Computed values

When a neutral vacancy on the Al sublattice (site 2 of 2) in rhombohedral ordered Ga₀.₅Al₀.₅Sb [R3m] (simulation box of 32 atoms) is calculated with r²SCAN, the average outward relaxation of the first-neighbor shell around the defect is -0.171 angstrom and the max. displacement of host atoms is 0.207 angstrom.

We ran HSE06 on a neutral O vacancy in CaC4O4 [I41/amd] (36-atom cell) and found that its average outward relaxation of the first-neighbor shell around the defect is -0.580 angstrom and its max. displacement of host atoms is 0.971 angstrom.

We ran r²SCAN on a neutral vacancy on the C sublattice in tetragonal Ga₂Mn₂YC [P4/mmm] (simulation box of 24 atoms) and found that its average outward relaxation of the first-neighbor shell around the defect is 0.069 angstrom and its max. displacement of host atoms is 0.093 angstrom.

When a neutral Pb vacancy (site 1 of 4) in Pb7S2Se2Te3 [C2/m] (42-atom cell) is calculated with r²SCAN, the average outward relaxation of the first-neighbor shell around the defect is 0.041 angstrom and the max. displacement of host atoms is 0.162 angstrom.

When a neutral vacancy on the Al sublattice in hexagonal Al₂FeZr₆ [P6̄2m] (simulation box of 27 atoms) is calculated with r²SCAN, the average outward relaxation of the first-neighbor shell around the defect is -0.038 angstrom and the max. displacement of host atoms is 0.275 angstrom.

We ran r²SCAN on a neutral As vacancy (site 3 of 3) in La2RuPt3As4 [P-4m2] (30-atom cell) and found that its average outward relaxation of the first-neighbor shell around the defect is 0.095 angstrom and its max. displacement of host atoms is 0.150 angstrom.

When a neutral vacancy on the Al sublattice (next to 6 Al, 4 Pt and 4 Ru) in tetragonal Al₄Pt₂RhRu [P4mm] (simulation box of 32 atoms) is calculated with r²SCAN, the average outward relaxation of the first-neighbor shell around the defect is -0.022 angstrom and the max. displacement of host atoms is 0.088 angstrom.

We ran r²SCAN on a neutral Pt-on-Hf antisite defect in trigonal Pt₃HfMg₂ [P3̄m1] (simulation box of 36 atoms) and found that its average outward relaxation of the first-neighbor shell around the defect is 0.053 angstrom and its max. displacement of host atoms is 0.300 angstrom.